With PET-MAD-S 1.6 (machine-learned potential), we obtain for AgHg2Ga (R3m) a single-crystal elastic constant C44 of 10.27 GPa, a νH of 0.450, a longitudinal acoustic velocity (polycrystalline average) of 2.238 km s⁻¹, a S-wave velocity of the polycrystalline material of 0.677 km s⁻¹ and a Debye temperature (elastic) of 83.37 K.

Calculations on Be1 Cd1 S1 Se1 (P3m1) with PET-OMat-S (machine-learned potential) yield a single-crystal elastic constant C44 of 16.44 GPa, a νH of 0.335, a longitudinal acoustic velocity (polycrystalline average) of 4.435 km s⁻¹, a S-wave velocity of the polycrystalline material of 2.211 km s⁻¹ and a Debye temperature (elastic) of 265.2 K.